First-principles data

r2SCAN, against HSE06's band edges run on GaAlAsP [R3m, rhombohedral], chromium incorporated on the aluminum sublattice finished: depth of the donor charge transition level from the CBM = 1.42 eV, acceptor transition level relative to the valence band maximum = 1.23 eV, depth of the defect's deepest level from the nearer band edge = 0.86 eV